{"compound": "Cd2ZnSe3", "space_group": "Imm2", "system": "(010) surface, 6.3 Å film", "method": "GGA-PBEsol", "EA [eV]": 3.99}
{"compound": "tetragonal Ag2 Be1 Se4 Sn1", "space_group": "I-4, #82", "system": "(100) slab, 5.9 Å slab", "method": "N12-SX", "EA [eV]": 5.03}
{"compound": "rhombohedral Be1 Cs4 P2", "space_group": "R-3m, #166", "system": "(11-20) slab, 6.0 Å slab", "method": "GGA-PBEsol", "EA [eV]": 1.05}
{"compound": "orthorhombic F1 H4 K5", "space_group": "Immm, #71", "system": "(100) slab, 5.9 Å slab", "method": "DFT-LDA", "EA [eV]": 1.24}
{"compound": "MgHg2Se3", "space_group": "Imm2", "system": "(100) surface, 4.3 Å film", "method": "DFT-LDA", "EA [eV]": 4.13}
{"compound": "rhombohedral Cd1 S3 Zn2", "space_group": "R3m, #160", "system": "(11-20) slab, 7.8 Å slab", "method": "vdW-DF2", "EA [eV]": 4.43}
{"compound": "monoclinic ordered Sb2Se0.5Te2.5", "space_group": "P2/m, #10", "system": "two-dimensional crystal, 2 layers thick", "method": "rev-vdW-DF2", "EA [eV]": 4.64}
{"compound": "monoclinic C4 Si3 W1", "space_group": "Cm, #8", "system": "(010) slab, 6.2 Å slab", "method": "GGA-PBEsol", "EA [eV]": 4.63}
{"compound": "SrGeN2", "space_group": "P21/c", "system": "(001) surface, 7.9 Å film", "method": "HSE", "EA [eV]": 1.47}
{"compound": "Pb1 Te2 Zn1", "system": "neutral tellurium monovacancy (next to 3 Pb) in a sheet, 36-atom host supercell", "method": "GGA-PBEsol", "remark": "doubtful", "EA [eV]": 4.53}
{"compound": "orthorhombic K1 Na1 Pd1 Se2", "space_group": "Cmc21, #36", "system": "(110) slab, 7.1 Å slab", "method": "HISS", "EA [eV]": 2.90}
{"compound": "orthorhombic Ge1 O1 Sr3", "space_group": "Pnma, #62", "system": "(100) slab, 10.6 Å slab", "method": "HSE", "EA [eV]": 1.65}
{"compound": "monoclinic Au1 Cd1 K1 S2", "space_group": "P2/c, #13", "system": "(010) slab, 10.7 Å slab", "method": "HISS", "EA [eV]": 2.33}
{"compound": "Ca1 Cd1 Cs2 I6", "system": "film, in (10-10) orientation,, ~7 Å thick", "method": "HISS", "EA [eV]": 2.31}
{"compound": "Na5InO4", "space_group": "Pmmn", "system": "(010) surface, 11.4 Å film", "method": "GGA-PBEsol", "EA [eV]": 2.23}
{"compound": "Sr2CuWO6", "space_group": "I4/m", "system": "(100) surface, 8.0 Å film", "method": "HSE", "remark": "doubtful", "EA [eV]": 5.47}
{"compound": "scheelite LuNbO4", "system": "(001) slab, 8.1 Å slab", "method": "r²SCAN", "EA [eV]": 3.60}
{"compound": "trigonal O6 Pb1 Ra1 Te1", "space_group": "P312, #149", "system": "(11-20) slab, 8.3 Å slab", "method": "GGA-PBEsol", "EA [eV]": 5.46}
{"compound": "monoclinic MgWO4", "system": "(001) slab, 4.9 Å slab", "method": "GGA-PBEsol", "EA [eV]": 3.36}
{"compound": "Pb2Sn2S3Se", "space_group": "R-3m", "system": "(10-10) surface, 4.8 Å film", "method": "HSE", "EA [eV]": 3.95}
{"compound": "ScCuSSe", "space_group": "C2/m", "system": "(100) surface, 12.4 Å film", "method": "vdW-DF3-opt1", "EA [eV]": 4.13}
{"compound": "tetragonal Cl2 F1 Rb1", "space_group": "P4/mmm, #123", "system": "(110) slab, 11.2 Å slab", "method": "r2SCAN+rVV10", "EA [eV]": 3.61}
{"compound": "monoclinic Ga1 In3 Se3 Te1", "space_group": "Pm, #6", "system": "two-dimensional crystal, 2 layers thick", "method": "DFT-LDA", "remark": "doubtful", "EA [eV]": 4.49}
{"compound": "LiH2N", "space_group": "C2/c", "system": "sheet, 2 layers", "method": "HISS", "EA [eV]": 0.95}